First-principles data

PBE+D3(BJ) predicts that a 2D sheet of Hf2ZrTaSe8 (hafnium zirconium tantalum selenide) (space group C2/m) (2 monolayers) has an average nearest-neighbor distance ⟨dNN⟩ of 2.637 Å, a z_max − z_min of the atomic positions of 9.385 Å and a mean interlayer d-spacing of 6.096 Å. rev-vdW-DF2 predicts that a 2D sheet of TiTe2 (titanium telluride) (space group R3m) (2 monolayers) has an average nearest-neighbor distance ⟨dNN⟩ of 2.792 Å, a z_max − z_min of the atomic positions of 10.42 Å and a mean interlayer d-spacing of 6.848 Å. GGA-PBE gives the (110) face of MoCoSi (molybdenum cobalt silicide) (space group F-43m) (d_slab = 9.8 Å) an average nearest-neighbor distance ⟨dNN⟩ of 2.331 Å, a geometric slab thickness excluding atomic radii of 8.040 Å and a shortest interatomic contact of 2.245 Å. GGA-PBEsol predicts that a (110)-oriented film of intermetallic RuNiAl2 (around 10 angstroms thick, outermost aluminum swapped out for copper) has an average nearest-neighbor distance ⟨dNN⟩ of 2.456 Å, a z_max − z_min of the atomic positions of 8.299 Å and a minimum distance d_min from a substitution site to any atom in the rest of the slab of 2.473 Å. r²SCAN predicts that the (10-10) face of intermetallic AgCu2 (space group P-3m1) (d_slab = 4.7 Å) has an average nearest-neighbor distance ⟨dNN⟩ of 2.489 Å, a geometric slab thickness excluding atomic radii of 3.283 Å and a shortest interatomic contact of 2.416 Å. GGA-PBE gives a (10-10) film of Ru (about 7 Å thick, with Ni for the outermost Ru) an average nearest-neighbor distance ⟨dNN⟩ of 2.549 Å, a z_max − z_min of the atomic positions of 4.945 Å and a minimum distance d_min from a substitution site to any atom in the rest of the slab of 2.524 Å. GGA-PBEsol predicts that the (100) face of Ga5P2As2Sb (space group I-4m2) (d_slab = 4.0 Å) has an average nearest-neighbor distance ⟨dNN⟩ of 2.367 Å, a geometric slab thickness excluding atomic radii of 3.742 Å and a shortest interatomic contact of 2.276 Å. GGA-PBEsol gives the (111) face of bcc W (d_slab = 6.4 Å) an average nearest-neighbor distance ⟨dNN⟩ of 2.618 Å, a geometric slab thickness excluding atomic radii of 5.056 Å and a shortest interatomic contact of 2.528 Å. GGA-PBEsol predicts that the (11-20) face of CdPbSSe (space group R3m) (d_slab = 6.0 Å) has an average nearest-neighbor distance ⟨dNN⟩ of 2.544 Å, a geometric slab thickness excluding atomic radii of 5.253 Å and a shortest interatomic contact of 2.425 Å. GGA-PBE gives a (10-11) film of LaGa2 (about 9 Å thick, with Pd for the outermost Ga) an average nearest-neighbor distance ⟨dNN⟩ of 2.709 Å, a z_max − z_min of the atomic positions of 6.092 Å and a minimum distance d_min from a substitution site to any atom in the rest of the slab of 2.497 Å. GGA-PBEsol gives the (001) surface of PtPdTe4 (space group P21/c) (9.9 Å film) an average nearest-neighbor distance ⟨dNN⟩ of 2.679 Å, a geometric slab thickness excluding atomic radii of 8.369 Å and a shortest interatomic contact of 2.656 Å. GGA-PBEsol predicts that the (010) face of Y2Hf2O7 (yttrium hafnium oxide) (space group C2/m) (d_slab = 9.4 Å) has an average nearest-neighbor distance ⟨dNN⟩ of 1.999 Å, a geometric slab thickness excluding atomic radii of 8.223 Å and a shortest interatomic contact of 1.924 Å.